DFT results

Task: estimate the HISS result for H interstitial near the SiO2–Si(110) interface (Δz = 0.0 Å into Si from interface 2, 1 O bonded in the +1 state, 1 Si in the -1 state) (remark: one site in one model; a charge may be bound only by the small cell; its depth differs with its charge; the same calculation in HSE06 missed its lab check).
Answer: effective Hubbard correlation energy U of the defect at charge 0 -0.48 eV

Task: estimate the HSE06 (relaxed in HSE06) result for interstitial O2 in low-density a-InGaZnO4 (5.53 g/cm³) (site by a void, relaxed structure for q = 0: triplet O2, zero metal coordination on each O) (remark: a learned potential made the glass; not checked against measurements, and a related check on crystals missed; one site in one model; includes a lasting rearrangement of the glass).
Answer: effective correlation energy U -0.15 eV

Q: What does HSE06 give for interstitial O in amorphous In-Ga oxide (In:Ga = 1:1) (at a site where it rests at charge 0 as a peroxide ion, with O bonded to In at 2.19 Å, In at 2.24 Å, Ga at 2.33 Å, and O bonded to Ga at 1.87 Å, In at 2.36 Å) (remark: a learned potential made the glass; not checked against measurements, and a related check on crystals missed; a single hole may be bound too weakly; one site in one model)?
A: The effective correlation energy U is -0.21 eV.

Task: estimate the HISS result for a Si vacancy near the interface of SiO2 on 4H-SiC(11-20) (4-fold C-coordinated site in 4H-SiC, 6.8 Å away from interface 2) (remark: one site in one model; the same calculation in HSE06 missed its lab check).
Answer: effective Hubbard correlation energy U of the defect at charge -2 0.32 eV and effective Hubbard correlation energy U of the defect at charge -3 0.55 eV